First-principles data

[HSE06 ΔSCF on r2SCAN+rVV10 geometries] silanol-terminated SiO2 (α-cristobalite, (101) face) with 4.9 single ≡Si–OH sites per nm², C atom (in C3H7Cl2Si; bonded to 2 H and 2 C) of the adsorbed product of the step O-H* + Si(nPr)Cl3 → O-Si(nPr)Cl2* + HCl, θ = 0.61 nm⁻² (remark: not checked against measurements; the product may have lower forms): core-level C 1s binding-energy shift (relative to C bonded to 2 H and 2 C in gaseous Si(nPr)Cl3) = -0.60 eV
[r2SCAN] low-density non-crystalline InGaZnO4 (mass density 5.53 g/cm³), Ga atom (bonded to 4 O; 3.65 Å from the defect) at an O vacancy (charge +2; the missing O was bonded to 2 In and 2 Ga; nearest metals In at 2.3 Å, Ga at 2.5 Å, In at 2.6 Å, Ga at 3.0 Å and Ga at 3.3 Å) (remark: not checked against measurements; a learned potential made the glass; without the cell's charged background, about 0.2 eV higher per unit of positive charge; with the core hole its sign may differ): initial-state chemical shift of the Ga 1s binding energy from its mean in the defect-free film = 0.32 eV, initial-state Ga 1s core-level binding energy shift relative to the same atom in the defect-free structure = 0.24 eV